Simulation summary

* HCl in Cmc21: r2SCAN+rVV10 calculated Eg 6.35 eV
* NaErP2S6 in P-1: HSE06 (remark: 4f levels left out) calculated Eg 3.57 eV
* KCuThSe3 in Cmcm: HSE06 calculated Eg 2.49 eV
* C13H15N5O2S in P-1: r2SCAN+rVV10 calculated Eg 3.14 eV